Calculated properties

| Crystal | System | Theory | Remark | Result |
|---|---|---|---|---|
| reaction Ru(chd)(CO)3* → Ru(cyclo[CH2CHCHCHCHCH])(CO)3* + H* on Ru(0001) precovered with 10.1 O per nm² | 1.59 nm² cell, chd: 1,3-cyclohexadiene | harmonic transition-state theory on RPBE//rev-vdW-DF2 | the reactant is unbound in this method, so this means little | log10 of the rate constant of the forward reaction in s⁻¹ at 200 °C 13.0; log10 of the rate constant of the forward reaction in s⁻¹ at 300 °C 13.1; log10 of the rate constant of the forward reaction in s⁻¹ at 400 °C 13.1 |
| dissociation of adsorbed SiH2I into adsorbed SiH2 and I on Mo(321) | - | harmonic transition-state theory on rev-vdW-DF2 | this method missed its lab check on barriers; the saddle is mainly another motion than the bond's breaking | log10 of the rate constant of the forward reaction in s⁻¹ at 200 °C 11.0; log10 of the rate constant of the forward reaction in s⁻¹ at 300 °C 11.2; log10 of the rate constant of the forward reaction in s⁻¹ at 400 °C 11.4; log10(k_rev/s⁻¹) at 300 °C, per site at unit coverages -7.0 |
| reaction Rh(MeCp)(chd)* → Rh(chd)* + (MeCp)* on Rh(111) | chd: 1,3-cyclohexadiene | harmonic transition-state theory on RPBE//rev-vdW-DF2 | the path may rise further; only an estimate, as no saddle converged; the reactant is unbound in this method, so this means little | log10 of the rate constant of the forward reaction in s⁻¹ at 200 °C 7.6; log10 of the rate constant of the forward reaction in s⁻¹ at 300 °C 8.4; log10 of the rate constant of the forward reaction in s⁻¹ at 400 °C 8.9 |
| elementary step *Si(CH3)3(OC(CH3)(CHC(CH3)(O))) → *Si(CH3)2(OC(CH3)(CHC(CH3)(O))) + *CH3 over Ir(111) | - | harmonic transition-state theory on optB88-vdW//rev-vdW-DF2 | the same calculation in rev-vdW-DF2 missed its lab check on barriers | log10 of the rate constant of the forward reaction in s⁻¹ at 200 °C -2.1; log10 of the rate constant of the forward reaction in s⁻¹ at 300 °C 0.2; log10 of the rate constant of the forward reaction in s⁻¹ at 400 °C 1.9; log10(k_rev/s⁻¹) at 300 °C, per site at unit coverages -6.6; common logarithm of the reaction probability per molecule striking the surface from the gas at 300 °C -1.4 |
| the reaction CHNH2* → CNH2* + H* on Si-terminated C49-TiSi2(021) (axes a < c < b) | - | harmonic transition-state theory on rev-vdW-DF2 | this method missed its lab check on barriers | log10 of the rate constant of the forward reaction in s⁻¹ at 200 °C 5.6; log10 of the rate constant of the forward reaction in s⁻¹ at 300 °C 6.9; log10 of the rate constant of the forward reaction in s⁻¹ at 400 °C 7.8; log10(k_rev/s⁻¹) at 300 °C, per site at unit coverages 7.1 |